RPBE run on Al at the Σ11 (113) symmetric tilt boundary about [1-10] in fcc Ir, 1.17 at/nm² of solute (remark: the same calculation in r2SCAN missed its lab check) finished: E_seg at the most stable site (reference: most stable site in bulk Ir, negative = bound) = -0.21 eV